First-principles data

- HfZrC₂ (R3̄m), neutral hafnium monovacancy (V_Hf), +1% biaxial strain in the (0001) plane (cubic {111}), 32-atom supercell, referenced to the pure elements: r2SCAN ΔEf 10.0 eV
- In4GaSc3N8 (P3m1), neutral N vacancy (site 7 of 8), 48-atom cell, from the pure elements: PBEsol ΔEf 4.3 eV
- Sb₂Se₂Te, neutral selenium-on-tellurium antisite (Se_Te) in a sheet, vs. pure elements, 35 atoms/cell: PBE (remark: doubtful: it includes the strain energy of another functional's geometry) ΔEf -0.3 eV
- yttrium niobate (YNbO₄) (P2₁), neutral oxygen monovacancy (V_O) (next to 2 Nb, 3 O and 2 Y), vs. pure elements, 24 atoms/cell: LDA ΔEf 5.8 eV